First-principles data

Formula & Space group & System & Theory & Calculated minimum direct band gap [eV] & E$_{strained}$ − E$_{unstrained}$ [meV/atom] & Axial stress under uniaxial loading (tensile positive) [GPa] \\
\hline
monoclinic Ag$_{6}$AsPS$_{8}$ & Pm & -1.6% uniaxial strain along [100] & HSE06 hybrid DFT & 1.842 & 1.032 & -0.903 \\